Simulation summary

Cu at the Σ11 (332)[1-10] symmetric tilt grain boundary in bcc Mo, substituting for Mo 0.7 Å from the boundary plane, one solute atom per 0.93 nm²
functional: r²SCAN
remark: this method missed its lab check
solute segregation energy, referenced to a substitutional site in bulk Mo (negative values favour segregation): -1.10 eV